DFT results

We ran AM05 on Au4In7Cu (P-43m) and found that its ΔHf is -0.2 eV per atom. We ran HSE06 on Ga5PN3Sb (Imm2) and found that its ΔHf is -0.1 eV per atom. When Mo8Pd (I4/mmm) is calculated with PET-MAD-S 1.6 (machine-learned potential), the ΔHf is 0.1 eV per atom. We ran HSE06 on Pt2Cl5F3 (Cm) and found that its ΔHf is -0.7 eV per atom. When magnesium germanium nitride (I-42d) is calculated with SevenNet-0 (machine-learned potential), the ΔHf is -0.6 eV per atom. When Ag3PdNi (P2/m) is calculated with LDA (remark: doubtful: it includes the strain energy of another functional's geometry), the ΔHf is 0.1 eV per atom. We ran MS-PBEl on YRu2P2 (I4/mmm) and found that its ΔHf is -1.0 eV per atom. We ran LDA on ZrTiB4 (Immm) and found that its ΔHf is -1.1 eV per atom. When CsGeO6I (P312) is calculated with PBEsol+D3, the ΔHf is -1.2 eV per atom. When Co2PdPtNi8 (C2/m) is calculated with r2SCAN, the ΔHf is 0.0 eV per atom. When Hf4AuGaN2 (P-6m2) is calculated with r2SCAN, the ΔHf is -1.2 eV per atom. When As2SSe2 (C2/m) is calculated with LDA, the ΔHf is -0.2 eV per atom. We ran LDA on CdGeN2 (I-42d) and found that its ΔHf is -0.4 eV per atom. We ran LDA on Mg3BeN2O (P4/mmm) and found that its ΔHf is -1.6 eV per atom. We ran r2SCAN on KSr2O6I (R-3) and found that its ΔHf is -1.9 eV per atom. We ran LDA on In4AlP2Sb3 (R3m) and found that its ΔHf is -0.1 eV per atom. When KZnP (P6_3/mmc) is calculated with PBEsol, the ΔHf is -0.4 eV per atom. We ran HSE06 on Ba2Sr2ZnAu (P-4m2) and found that its ΔHf is -0.2 eV per atom. We ran HSE06 on CdBeZn2S4 (R3m) (remark: doubtful: it includes the strain energy of another functional's geometry) and found that its ΔHf is -0.9 eV per atom. When MnRu2Al (R-3m) is calculated with LDA (remark: doubtful: it includes the strain energy of another functional's geometry), the ΔHf is -0.3 eV per atom. When B3AlNSb3 (R3m) is calculated with HSE06, the ΔHf is 0.7 eV per atom. When LaNi2Si (R-3m) is calculated with MACE-MPA-0 (machine-learned potential), the ΔHf is -0.7 eV per atom. We ran HSE06 on Ti2CuAs4 (P-4m2) (remark: doubtful: it includes the strain energy of another functional's geometry) and found that its ΔHf is -0.5 eV per atom. When Sc2CuAgSn2S6 (Cm) is calculated with PBEsol, the ΔHf is -1.0 eV per atom.